| Formula | Space group | System | Functional | Remark | Result |
|---|---|---|---|---|---|
| Mo$_2$WO$_6$ | No. 136 | temperature: 300, mass of: Mo, mass: 183.8 | Boltzmann equation in r²SCAN+U, with Mo's mass set to 183.8 | without scattering by spins | lattice thermal conductivity along b at 300 K by the Boltzmann equation in r2SCAN+U, with one element's mass changed 28.10 W/(m K); lattice thermal conductivity along c at 300 K by the Boltzmann equation in r2SCAN+U, with one element's mass changed 25.16 W/(m K) |
| nickel tungstate | No. 13 | temperature: 300, mass of: W, mass: 58.7 | Boltzmann equation in r²SCAN+U, with W's mass set to 58.7 | without scattering by spins | lattice thermal conductivity along b at 300 K by the Boltzmann equation in r2SCAN+U, with one element's mass changed 8.43 W/(m K); lattice thermal conductivity along c at 300 K by the Boltzmann equation in r2SCAN+U, with one element's mass changed 14.32 W/(m K) |
| vanadium monoxide | No. 59 | temperature: 300, mass of: O, mass: 51.0 | Boltzmann equation in r²SCAN+U, with O's mass set to 51 | without scattering by spins | lattice thermal conductivity along b at 300 K by the Boltzmann equation in r2SCAN+U, with one element's mass changed 62.94 W/(m K); lattice thermal conductivity along c at 300 K by the Boltzmann equation in r2SCAN+U, with one element's mass changed 61.30 W/(m K) |
| alpha-bismuth ferrite | - | temperature: 300, mass of: Bi, mass: 87.6 | Boltzmann equation in r²SCAN+U, with Bi's mass set to 87.6 | without scattering by spins | lattice thermal conductivity along b at 300 K by the Boltzmann equation in r2SCAN+U, with one element's mass changed 4.08 W/(m K); lattice thermal conductivity along c at 300 K by the Boltzmann equation in r2SCAN+U, with one element's mass changed 4.11 W/(m K) |
| Ni$_2$NaIO$_6$ | No. 148 | temperature: 300, mass of: Na, mass: 4.0 | Boltzmann equation in r²SCAN+U, with Na's mass set to 4 | without scattering by spins | lattice thermal conductivity along b at 300 K by the Boltzmann equation in r2SCAN+U, with one element's mass changed 18.79 W/(m K); lattice thermal conductivity along c at 300 K by the Boltzmann equation in r2SCAN+U, with one element's mass changed 0.99 W/(m K) |
| iron antimonate | No. 109 | temperature: 300, mass of: Sb, mass: 192.2 | Boltzmann equation in r²SCAN+U, with Sb's mass set to 192.2 | without scattering by spins | lattice thermal conductivity along b at 300 K by the Boltzmann equation in r2SCAN+U, with one element's mass changed 19.48 W/(m K); lattice thermal conductivity along c at 300 K by the Boltzmann equation in r2SCAN+U, with one element's mass changed 22.23 W/(m K) |
| Fe$_4$MnZnO$_8$ | No. 216 | temperature: 300, grain: 50, mass of: Zn, mass: 209.0 | Boltzmann equation in r²SCAN+U, with Zn's mass set to 209 | without scattering by spins | lattice thermal conductivity along b at 300 K by the Boltzmann equation in r2SCAN+U, with one element's mass changed 11.46 W/(m K); lattice thermal conductivity along c at 300 K by the Boltzmann equation in r2SCAN+U, with one element's mass changed 11.46 W/(m K); mean lattice thermal conductivity in grains of 50 nm at 300 K by the Boltzmann equation in r2SCAN+U, with one element's mass changed 4.17 W/(m K) |
| chromium uranate | No. 60 | temperature: 300, mass of: Cr, mass: 238.0 | Boltzmann equation in r²SCAN+U, with Cr's mass set to 238 | without scattering by spins | lattice thermal conductivity along b at 300 K by the Boltzmann equation in r2SCAN+U, with one element's mass changed 9.47 W/(m K); lattice thermal conductivity along c at 300 K by the Boltzmann equation in r2SCAN+U, with one element's mass changed 13.44 W/(m K) |
| Sr$_6$LaMnB$_6$O$_{18}$ | No. 2 | temperature: 300, mass of: La, mass: 88.9 | Boltzmann equation in r²SCAN+U, with La's mass set to 88.9 | without scattering by spins | lattice thermal conductivity along b at 300 K by the Boltzmann equation in r2SCAN+U, with one element's mass changed 1.36 W/(m K); lattice thermal conductivity along c at 300 K by the Boltzmann equation in r2SCAN+U, with one element's mass changed 1.23 W/(m K) |
| CrAl$_3$O$_6$ | No. 146 | temperature: 300, mass of: Cr, mass: 27.0 | Boltzmann equation in r²SCAN+U, with Cr's mass set to 27 | without scattering by spins | lattice thermal conductivity along b at 300 K by the Boltzmann equation in r2SCAN+U, with one element's mass changed 31.35 W/(m K); lattice thermal conductivity along c at 300 K by the Boltzmann equation in r2SCAN+U, with one element's mass changed 32.58 W/(m K) |
| perovskite samarium chromite | - | temperature: 300, mass of: Sm, mass: 45.0 | Boltzmann equation in r²SCAN+U, with Sm's mass set to 45 | without scattering by spins | lattice thermal conductivity along b at 300 K by the Boltzmann equation in r2SCAN+U, with one element's mass changed 11.47 W/(m K); lattice thermal conductivity along c at 300 K by the Boltzmann equation in r2SCAN+U, with one element's mass changed 11.67 W/(m K) |
| Sr6YMn(BO3)6 | P-1 | temperature: 300, mass of: Sr, mass: 137.3 | Boltzmann equation in r²SCAN+U, with Sr's mass set to 137.3 | without scattering by spins | lattice thermal conductivity along b at 300 K by the Boltzmann equation in r2SCAN+U, with one element's mass changed 1.78 W/(m K); lattice thermal conductivity along c at 300 K by the Boltzmann equation in r2SCAN+U, with one element's mass changed 1.70 W/(m K) |